DFT results

detailed balance with unit sticking on rev-vdW-DF2 predicts that AlH2(CH3) adsorbed on Al/Cu-terminated η2-CuAl(001) (axes b < c < a) (remark: this method missed its lab check on binding energies) has a log10 k_des (s⁻¹) at 200 °C of -5.3, a log10 k_des (s⁻¹) at 300 °C of -1.4 and a log10 k_des (s⁻¹) at 400 °C of 1.4.

detailed balance with unit sticking on RPBE//rev-vdW-DF2 gives cyclo[C(CHCH3)CHCHCHCH] adsorbed on Rh(100) (remark: the same calculation in rev-vdW-DF2 missed its lab check on binding energies) a log10 k_des (s⁻¹) at 200 °C of -3.1, a log10 k_des (s⁻¹) at 300 °C of 0.7 and a log10 k_des (s⁻¹) at 400 °C of 3.4.

detailed balance with unit sticking on rev-vdW-DF2 predicts that CH₃NCH₂ adsorbed on Al-terminated D023-ZrAl₃(110) (remark: this method missed its lab check on binding energies) has a log10 k_des (s⁻¹) at 200 °C of 1.7, a log10 k_des (s⁻¹) at 300 °C of 4.6 and a log10 k_des (s⁻¹) at 400 °C of 6.5.

detailed balance with unit sticking on optB88-vdW//rev-vdW-DF2 predicts that AlH₂(N(CH₃)₂)* on Al-terminated NiAl(100) (remark: the same calculation in rev-vdW-DF2 missed its lab check on binding energies) has a log10 k_des (s⁻¹) at 200 °C of -13.0, a log10 k_des (s⁻¹) at 300 °C of -7.4 and a log10 k_des (s⁻¹) at 400 °C of -3.6.

detailed balance with unit sticking on optB88-vdW//rev-vdW-DF2 predicts that SiH₃I adsorbed on the Si-terminated Mo₅Si₃(110) surface (remark: the same calculation in rev-vdW-DF2 missed its lab check on binding energies; some starts fell apart, so it may be short-lived) has a log10 k_des (s⁻¹) at 200 °C of 3.2, a log10 k_des (s⁻¹) at 300 °C of 5.5 and a log10 k_des (s⁻¹) at 400 °C of 7.1.

detailed balance with unit sticking on r²SCAN+rVV10//rev-vdW-DF2 gives CoI₂ adsorbed on the Co/Si-terminated CoSi₂(110) surface (remark: the same calculation in rev-vdW-DF2 missed its lab check on binding energies) a log10 k_des (s⁻¹) at 200 °C of -17.8, a log10 k_des (s⁻¹) at 300 °C of -11.7 and a log10 k_des (s⁻¹) at 400 °C of -7.4.

detailed balance with unit sticking on r²SCAN+rVV10//rev-vdW-DF2 predicts that the CH₃CHNCH₃ adsorbate on a Ni/Si-terminated NiSi(010) slab (bulk axes b < a < c) (remark: the same calculation in rev-vdW-DF2 missed its lab check on binding energies) has a log10 k_des (s⁻¹) at 200 °C of -8.3, a log10 k_des (s⁻¹) at 300 °C of -3.7 and a log10 k_des (s⁻¹) at 400 °C of -0.4.

detailed balance with unit sticking on rev-vdW-DF2 predicts that SiCl3F adsorbed on Si/Ti-terminated Ti5Si3(0001) (remark: this method missed its lab check on binding energies; the program warned about an electronic state) has a log10 k_des (s⁻¹) at 200 °C of -8.1, a log10 k_des (s⁻¹) at 300 °C of -3.9 and a log10 k_des (s⁻¹) at 400 °C of -0.9.

detailed balance with unit sticking on RPBE//rev-vdW-DF2 predicts that SiBr₃N(CH₃)₂ adsorbed on the (110) facet of tetragonal-phase MoSi₂ terminated by molybdenum and silicon (remark: the same calculation in rev-vdW-DF2 missed its lab check on binding energies; an adsorbate has partly split) has a log10 k_des (s⁻¹) at 200 °C of 11.7, a log10 k_des (s⁻¹) at 300 °C of 12.7 and a log10 k_des (s⁻¹) at 400 °C of 13.3.

detailed balance with unit sticking on optB88-vdW//rev-vdW-DF2 predicts that CH3Cl adsorbed on Al/Ru-terminated RuAl(110) (remark: the same calculation in rev-vdW-DF2 missed its lab check on binding energies) has a log10 k_des (s⁻¹) at 200 °C of 8.3, a log10 k_des (s⁻¹) at 300 °C of 9.4 and a log10 k_des (s⁻¹) at 400 °C of 10.1.